Q: What does DFT (PBEsol) give for a neutral missing S atom (v<sub>S</sub>) (site 2 of 4) in Bi<sub>5</sub>S<sub>7</sub> (space group No. 12) (36-atom cell, S-rich)?
A: The formation energy E<sub>f</sub> is 0.92 eV.

Q: What does r²SCAN+rVV10 give for Ga<sub>2</sub>NP(010) surface (space group No. 8) (3.5 Å film)?
A: The calculated lowest direct bandgap is 2.944 eV.

Task: estimate the DFT (LDA) result for CsZnCdBO<sub>3</sub>Cl<sub>2</sub> (space group No. 146) (remark: doubtful: it includes the strain energy of another functional's geometry).
Answer: ΔH<sub>mix</sub> relative to CsZn<sub>2</sub>BO<sub>3</sub>Cl<sub>2</sub> (R32) and CsCd<sub>2</sub>BO<sub>3</sub>Cl<sub>2</sub> (R32) -1.438 meV/atom

Q: What does GW (G0W0 from r²SCAN) give for chalcopyrite Ga<sub>2</sub>AsSb(110) surface (8.4 Å film)?
A: The calculated bandgap energy is 1.71 eV.
As measured, bulk GaAs0.5Sb0.5 (alloy, F-43m) has a band gap of 0.81 eV.

Q: What does DFT (PBEsol) give for In<sub>3</sub>AlSb<sub>4</sub>(11-20) surface (space group No. 156) (11.3 Å film)?
A: The calculated bandgap energy is 0.88 eV.

Task: estimate the DFT (PBEsol) result for NiAs-type AlAs (space group P63/mmc).
Answer: electronic density of states near the Fermi level (within about 0.4 eV) 0.224 states/eV per atom

Task: estimate the r²SCAN+rVV10 result for a neutral missing Se atom (v<sub>Se</sub>) (site 4 of 8) in Nb<sub>2</sub>WMoSe<sub>8</sub> (space group No. 156) (36-atom cell).
Answer: average outward breathing displacement of the defect's nearest neighbours -0.040 Å and largest displacement magnitude among host-lattice atoms 0.043 Å

Q: What does PET-OMat-S+D3(BJ) (machine-learned potential) give for MgCu2SiSSe3 (space group Cm)?
A: The cell volume per atom is 20.6 Å^3/atom.